Simulation summary

| Crystal | Space group | Case | Functional | Remark | Result |
|---|---|---|---|---|---|
| BiSbTe3 | P2/m | Ir on Sb's site, an ordered alloy, with the pure elements as reservoirs | HSE06 | an unsure finite-size correction; a hybrid suits this metal reservoir poorly; not checked against measurements | energy of defect formation with the Fermi level at the gap centre -0.10 eV; lowest-formation-energy charge state at midgap 0.00 e; formation energy in the 0 charge state with the Fermi level at the valence band maximum -0.10 eV |
| zinc-blende GaSb | F-43m | Au atom occupying a Ga lattice site, μ_i = μ_i(pure element) for every species | HSE06 | an unsure finite-size correction; not checked against measurements | energy of defect formation with the Fermi level at the gap centre 1.19 eV; lowest-formation-energy charge state at midgap -1 e; formation energy in the 0 charge state with the Fermi level at the valence band maximum 1.38 eV; formation energy in the -1 charge state with the Fermi level at the valence band maximum 1.63 eV; formation energy in the -2 charge state with the Fermi level at the valence band maximum 2.14 eV |
| rhombohedral Bi2Se3 | - | interstitial Na, μ_i = μ_i(pure element) for every species | r2SCAN+rVV10 with HSE06 band edges | a lower state may be missing; not checked against measurements | energy of defect formation with the Fermi level at the gap centre -1.72 eV; lowest-formation-energy charge state at midgap 1 e |
| cubic O3SrTi | Pm-3m | vanadium atom occupying a Sr lattice site, μ_i = μ_i(pure element) for every species | HSE06 | a hybrid suits this metal reservoir poorly; not checked against measurements | energy of defect formation with the Fermi level at the gap centre 1.37 eV; lowest-formation-energy charge state at midgap 2 e; formation energy in the +3 charge state with the Fermi level at the valence band maximum -3.43 eV; formation energy in the +2 charge state with the Fermi level at the valence band maximum -1.96 eV; formation energy in the +1 charge state with the Fermi level at the valence band maximum -0.15 eV; formation energy in the 0 charge state with the Fermi level at the valence band maximum 2.69 eV |